Calculated properties

Within transition-state theory on r²SCAN+rVV10, the reaction PH3 → PH2* + H* (with the H going to the surface's O, opening one of the surface's Si-O bonds) on amorphous SiO2 with 4.1 OH/nm² (1.45 nm² cell, gas at 10 Pa) (remark: this method missed its lab check on sticking probabilities; one patch of a glass that a learned potential made; the slab has a lower form) is found to have a Arrhenius activation energy of the reaction from the adsorbed state (250 °C) of 2.33 eV, a log10 of the prefactor of the reaction from the adsorbed state in s⁻¹ (250 °C) of 11.8, a log10 of the rate constant of the reaction from the adsorbed state in s⁻¹ (250 °C) of -10.6, a log10 of the reverse rate constant in s⁻¹ (250 °C) of 1.5 and a log10 of the forward rate per site in s⁻¹, ignoring the reverse reaction (250 °C) of -17.3.